Computed values

MnScTiO₄ [C2/m, no. 12]
functional: r2SCAN+U+rVV10
maximum local magnetic moment: 4.05 μ_B
μ_0M_s: 0.00 T
energy advantage of parallel spin alignment over the best alternative arrangement: -18.6 meV per magnetic atom

Hf₂VAl₃ [P6₃/mmc, no. 194]
functional: r2SCAN
maximum local magnetic moment: 2.05 μ_B
μ_0M_s: 0.23 T
absolute value of the spin polarization at EF: 56 %
energy advantage of parallel spin alignment over the best alternative arrangement: 158 meV per magnetic atom

Ba₃Mn₂Ni₄As₆ [I4/mmm, no. 139]
functional: r2SCAN
maximum local magnetic moment: 3.91 μ_B
μ_0M_s: 0.00 T
absolute value of the spin polarization at EF: 0.0 %
energy advantage of parallel spin alignment over the best alternative arrangement: -446 meV per magnetic atom

Mn(HPO₃)(HPO₄) [P1, no. 1]
functional: r2SCAN+U
maximum local magnetic moment: 2.56 μ_B
μ_0M_s: 0.00 T
energy advantage of parallel spin alignment over the best alternative arrangement: -2 meV per magnetic atom

GdAgCuI₅ [P2₁, no. 4]
functional: r2SCAN
maximum local magnetic moment: 7.00 μ_B
μ_0M_s: 0.28 T
energy advantage of parallel spin alignment over the best alternative arrangement: 0.0 meV per magnetic atom

BiMnO(AsO₄) [P-1, no. 2]
functional: r2SCAN+rVV10
maximum local magnetic moment: 4.15 μ_B
μ_0M_s: 0.00 T
energy advantage of parallel spin alignment over the best alternative arrangement: -8 meV per magnetic atom

Mn₂Co₂IrSb [P-3m1, no. 164]
functional: r2SCAN
maximum local magnetic moment: 3.58 μ_B
μ_0M_s: 1.42 T
absolute value of the spin polarization at EF: 100 %
energy advantage of parallel spin alignment over the best alternative arrangement: 90.9 meV per magnetic atom

MgMnHg₂ [Fm-3m, no. 225]
functional: r2SCAN
maximum local magnetic moment: 4.24 μ_B
μ_0M_s: 0.62 T
absolute value of the spin polarization at EF: 13 %
energy advantage of parallel spin alignment over the best alternative arrangement: 64 meV per magnetic atom

Sr3FeRuO7 [I4mm]
functional: r2SCAN+U
maximum local magnetic moment: 3.83 μ_B
μ_0M_s: 0.00 T
absolute value of the spin polarization at EF: 0.0 %
energy advantage of parallel spin alignment over the best alternative arrangement: -22 meV per magnetic atom

LiMnH₃ [R3c, no. 161]
functional: r2SCAN
maximum local magnetic moment: 3.48 μ_B
μ_0M_s: 0.00 T
energy advantage of parallel spin alignment over the best alternative arrangement: -92 meV per magnetic atom

UIr₂AlSi [P4/nmm, no. 129]
functional: r2SCAN
maximum local magnetic moment: 2.18 μ_B
μ_0M_s: 0.00 T
absolute value of the spin polarization at EF: 0.0 %
energy advantage of parallel spin alignment over the best alternative arrangement: -161.7 meV per magnetic atom

ordered GdBr₀.₅Cl₁.₅ [P3m1, no. 156]
functional: r2SCAN+rVV10
remark: the magnetic order is undecided
maximum local magnetic moment: 7.30 μ_B
μ_0M_s: 1.16 T
energy advantage of parallel spin alignment over the best alternative arrangement: 0.0 meV per magnetic atom